We ran HISS on an isolated sheet of ScSbSe₃ [P2₁/m] (2 ML) and found that its calculated smallest direct gap is 1.856 eV.